* AuSn2Sb(11-20) slab (No. 160), 6.2 Å film: HSEsol work function φ 4.42 eV
* Au2InSn, film, in (11-20) orientation,, about 8 Å thick (on the ordered crystal's own axes), with Ag for the outermost In: PBEsol work function φ 4.49 eV